First-principles data

compound & symmetry & case & method & remark & result \\
\hline
α-quartz SiO2 & P3221 & Hf on Si's site next to interstitial F, net spin 0 μB at charge +1 and 1 μB at charge 0, in a metastable form at charge +1 & DD-r2SCAN & the same atoms are lower as another defect; a lower electronic state was found; one vibration describes it poorly; such values missed their lab check & Huang-Rhys parameter for charge state +1, from the relaxed geometry of charge state 0 69; accepting-mode phonon energy ħΩ for charge state +1, along the +1/0 configuration coordinate 39 meV; Huang-Rhys parameter for charge state 0, from the relaxed geometry of charge state +1 200; accepting-mode phonon energy ħΩ for charge state 0, along the +1/0 configuration coordinate 26 meV; spectral width of the emission at T = 0 K (e⁻ capture, initial q = +1) 1.23 eV \\
(110) facet of MgF$_{2}$ & - & ligand transfer F* + TiCl4 → Cl* + TiFCl3, which hands Cl to a top Mg atom (originally bonded to 5 F), 1.58 nm² supercell & RPBE//r2SCAN+rVV10 & not checked against measurements & pre-reaction adsorption energy, negative for a bound state 0.17 eV \\
isolated slab with 8 metal-atom layers built from bulk ferroelectric Pca21 HfO$_{2}$ in the (101) orientation & - & polar axis ∥ c, surface O-to-F exchange (2 F per O) at a coverage of 3 exchanged O per 36 Å² on each face & r2SCAN+rVV10 & not checked against measurements; it may have no barrier to the lower form; only metastable & interlayer relaxation between cation layers 7 and 8 relative to the bulk (numbered from the positive polar surface) 2.1 % \\
reaction [Au(C$_{2}$H$_{8}$N$_{2}$)(H$_{2}$O)$_{2}$]³⁺ + C$_{2}$H$_{8}$N$_{2}$ ⇌ [Au(C$_{2}$H$_{8}$N$_{2}$)$_{2}$]³⁺ + 2 H$_{2}$O in aqueous solution & - & ligand, in any protonation state: ethylenediamine & LC-ωPBE-D3(BJ)/SMD//B3LYP-D4 with no outer waters & the same calculation in ωB97M-V/SMD missed its lab check; the method's mean absolute error on like measurements is 10.4 log units & lg K for complex formation at 25 °C 40.4 \\
reaction TaCp(NH)(CO)* → TaCp(NH)* + CO* on N-terminated ε-TaN(10-11) & - & - & harmonic transition-state theory on RPBE//rev-vdW-DF2 & - & decadic logarithm of the forward rate coefficient in s⁻¹ at 200 °C 2.4; decadic logarithm of the forward rate coefficient in s⁻¹ at 300 °C 4.4; decadic logarithm of the forward rate coefficient in s⁻¹ at 400 °C 5.7; log10 of the reverse rate constant in s⁻¹ at 300 °C, per site at unit coverages 8.8 \\
ordered Hf$_{0.5}$Zr$_{0.5}$O$_{2}$ & Pc & complex of Y at the Hf position and Y at the Zr position, polar orthorhombic phase, Hf and Zr in alternate (001) planes, charge -1, spin 1/2, about C1 symmetry, nucleus: O with 1 Hf at 2.06 Å, 1 Zr at 2.11 Å and 2 Y at 2.20 to 2.98 Å, 2.66 Å from the atom with the most spin & HSE & this charge is never the stable one & p-orbital spin population in the atom's PAW sphere 0.049 electrons \\
baddeleyite (O$_{2}$Zr) & - & Pt at the Zr position, M$_{tot}$ = 2 μ_B at q = +2, M$_{tot}$ = 1 μ_B at q = +1 & HISS & the same atoms are lower as another defect; such values missed their lab check & Franck–Condon energy E$_{FC}$ in final charge state +2, from the ground-state geometry of initial charge state +1 0.87 eV; Huang-Rhys parameter for charge state +2, from the relaxed geometry of charge state +1 17; accepting-mode phonon energy ħΩ for charge state +2, along the +2/+1 configuration coordinate 44 meV; Franck–Condon energy E$_{FC}$ in final charge state +1, from the ground-state geometry of initial charge state +2 0.94 eV; Huang-Rhys parameter for charge state +1, from the relaxed geometry of charge state +2 19; accepting-mode phonon energy ħΩ for charge state +1, along the +2/+1 configuration coordinate 42 meV \\
Si$_{0.5}$Ge$_{0.5}$(100)-(2×1) with one Cl per dimer atom & - & etch step (*Si)GeCl3 + Cl(g) → *Si• + GeCl4(g) (Cl• breaking the last Ge-Si back bond, from the Ge side; once the site has reacted with 2 Cl2), initial Ge site coordination: 3 Cl at 2.17/2.18/2.19 Å + 1 Si at 2.53 Å, A$_{cell}$ = 1.22 nm² & r2SCAN+rVV10 & this method missed its lab check on barriers; a lower path may exist; includes the strain of a crowded layer; one random arrangement of the alloy; semilocal DFT tends to lower or remove radicals' barriers; without the halogen atom's spin-orbit coupling & TS energy relative to separated reactants 0.07 eV \\
amorphous InGaZnO$_{4}$ quenched at 3 K/ps & - & O atom (of those within 4 Å) whose 1s level changes most at an O vacancy holding one H (charge +1) & r²SCAN & such values missed their lab check; a learned potential made the glass; some sites include a lasting rearrangement of the glass & ¹⁷O quadrupole coupling constant magnitude C_Q averaged over the 3 sites where the ¹⁷O bonds to 1 In, 1 Ga and 1 Zn 4.09 MHz \\
pristine Au(111) & - & ordered monolayer of the phosphonic acid C11H23O3P (R-PO(OH)2 → RPO3H* + ½ H2, R = undec-10-enyl), 3.92 × 10¹⁴ molecules/cm², 2 per cell & rev-vdW-DF2 & this kind of calculation missed its lab check; such changes were mostly too negative; without the herringbone reconstruction & work function change upon coating -0.62 eV \\
H/Si(110) at a coverage of one H on every top-layer Si atom & - & etch step (*Si)(*SiH)2Si• + FNO(g) → (*Si)(*SiH)2SiF + NO(g) (the dangling bond taking F from FNO), cell area 1.25 nm² & r2SCAN+rVV10 & other bonds change too & zero-point vibrational energy (ZPVE) correction to the barrier height from the adsorbed state -0.02 eV; transition-state ZPVE relative to that of the separated reactants 0.02 eV \\
corundum (Al$_{2}$O$_{3}$) & - & complex of Hf at the Al position and an O-site vacancy, charge 0, spin 1/2, about C1 symmetry, nucleus: O with 4 Al at 1.85 to 2.02 Å, 3.27 Å from the atom with the most spin & PBEsol on HSE06 geometries & - & isotropic hyperfine interaction with the oxygen-17 nucleus -29.8 MHz; axial component of the ¹⁷O hyperfine tensor, (A∥ − A$_{iso}$)/2 -5.08 MHz; electric quadrupole interaction constant eQV_zz/h of O-17 2.11 MHz; net spin within the atom's Voronoi cell 0.045 electrons \\
GaN & - & complex of P at the N position and a N-site vacancy, total magnetic moment 0 μB for q = +1 and 1 μB for q = 0, metastable configuration at q = +1 & HSE & - & mass-weighted atomic displacement between the relaxed +1 and 0 charge states 3.00 amu^½ Å; maximum atomic displacement between charge states +1 and 0 0.19 angstrom \\
the gas-phase oxidative addition RhH(CO)3 + CH3CH2I → RhH(C2H5)I(CO)3 & - & - & transition-state theory with Eckart tunneling on PBE0-D3(BJ)//ωB97X-D3(BJ) & the same calculation in ωB97M-V missed its lab check on rates; may be far slower at low pressure; backside and radical paths weren't searched & log10 k at 100 °C (high-pressure limit, k in cm³ molecule⁻¹ s⁻¹) -30.6; log10 k at 200 °C (high-pressure limit, k in cm³ molecule⁻¹ s⁻¹) -27.3; log10 k at 300 °C (high-pressure limit, k in cm³ molecule⁻¹ s⁻¹) -25.2; log10 k at 400 °C (high-pressure limit, k in cm³ molecule⁻¹ s⁻¹) -23.7 \\
oxygen-vacancy–sulfur complex near the interface of an amorphous HfO$_{2}$ film on amorphous InGa$_{3}$Zn$_{2}$O$_{8}$ & - & z = 0.2 Å into amorphous HfO$_{2}$, with z = 0 at interface 1 & r²SCAN & one site in one model; a metastable level in HSE06; the glass itself may hold the carrier; the passivant doesn't stay bonded at the defect; the defect moves or rebonds away from this site; includes a wider rearrangement of the stack; the same calculation in HSE06 missed its lab check & thermodynamic charge-state transition energy (+5/+4) measured from the valence band top of amorphous InGa$_{3}$Zn$_{2}$O$_{8}$ 1.03 eV \\
bixbyite In$_{2}$O$_{3}$ & - & C at the O position, charge +3, spin 1/2, about C1 symmetry, nucleus: In with 5 O at 2.04 to 2.33 Å, 3.8 Å from the atom with the most spin & HSE & this charge is never the stable one; the isotropic part lacks core polarization & principal ¹¹⁵In hyperfine coupling constant of smallest magnitude 179 MHz; principal ¹¹⁵In hyperfine coupling constant of intermediate magnitude 179 MHz; largest-magnitude principal component of the indium-115 hyperfine interaction 195 MHz \\
gaseous Cr(CO)5(PH3) & - & name: pentacarbonyl(phosphine)chromium & G0W0@ωB97X-D3(BJ)//ωB97X-D3(BJ) & not checked against measurements & binding energy of the occupied level numbered 13 from the HOMO, degenerate sets counted once 22.0 eV; binding energy of the occupied level numbered 14 from the HOMO, degenerate sets counted once 34.4 eV \\
indium gallium oxide (amorphous, 1 In per 2 Ga) & - & O atom (bonded to 1 In and 2 Ga; 2.85 Å from the defect) at an O vacancy (charge 0; the missing O was bonded to 1 In and 2 Ga; nearest metals In at 1.7 Å, Ga at 1.8 Å, Ga at 2.8 Å, Ga at 3.1 Å and In at 3.3 Å) & HSE06 on r2SCAN geometries & such values missed their lab check; a learned potential made the glass; includes a lasting rearrangement of the glass & C_Q(¹⁷O) 5.45 MHz \\
bare m-WO$_{3}$(001) surface & - & ordered monolayer of the carboxylic acid C8H8O2 (R-COOH → RCOO* + H*, R = benzyl, H* on a surface anion) & r2SCAN+rVV10 on rev-vdW-DF2 geometries & not checked against measurements; a small difference, which magnifies errors; at one density or more, protons moved, so the layer isn't quite the equation's product & incremental reaction energy per added molecule (1.84 → 3.69 nm⁻², negative if exothermic) -1.8 eV \\
bond scission in HCOOH* to give HCO* and OH* on Mo(321) with a pre-existing CH$_{2}$CHCH$_{2}$ adlayer of density 2.7 nm⁻² & - & supercell area of 1.11 nm² & optB88-vdW//rev-vdW-DF2 & the same calculation in rev-vdW-DF2 missed its lab check on clean surfaces' barriers; any barrier to entering the layer is left out & TS energy vs. gas-phase reactant -1.45 eV \\
4H-SiC & P63mc & Sc on Si's site next to Sc on Si's site, on the quasi-cubic site of Si and the quasi-cubic site of Si, net spin 1 μB at charge -1 and 0 μB at charge -2 & HSE & the pair isn't bound at some charges; such values missed their lab check & spectral width of the emission at T = 0 K (e⁻ capture, initial q = -1) 0.39 eV; emission linewidth at 0 K for hole capture by the -2 charge state 0.34 eV \\
gas-phase dissociative electron attachment e⁻ + Ir(dmae) → Ir + dmae⁻ & - & dmae: 2-dimethylaminoethoxo & CCSD(T)//ωB97X-D3(BJ) & not checked against measurements & thermodynamic threshold energy at 0 K 1.82 eV \\
AlN & P63mc & Ti on Al's site at the threading screw (c-type) dislocation, Burgers vector [0001], line along [0001], lowest core structure found, one defect per 10.0 Å of line & HSE06 on r2SCAN geometries & not checked against measurements & equilibrium charge state q at the dislocation core for E$_{F}$ = E$_{VBM}$ + E$_{g}$/2 0.00 e; thermodynamically stable defect charge state in bulk, midgap Fermi level 1 e; +1/0 charge-state transition energy at the dislocation core, referenced to the bulk valence band edge 2.71 eV; 0/-1 charge-state transition energy at the dislocation core, referenced to the bulk valence band edge 3.49 eV; -1/-2 charge-state transition energy at the dislocation core, referenced to the bulk valence band edge 3.77 eV; bulk defect level (+1/0) above E$_{v}$ 3.54 eV \\
reaction W(CH$_{3}$)$_{6}$(g) + SiH$_{3}$N(CH$_{3}$)$_{2}$(g) → W(N(CH$_{3}$)$_{2}$)(CH$_{3}$)$_{5}$(g) + SiH$_{3}$CH$_{3}$(g) (ligand exchange) & - & - & r2SCAN-D4//ωB97X-D3(BJ) (ωB97X-V for some structures) & not checked against measurements & heat of reaction ΔH at 298 K -77.0 kJ/mol \\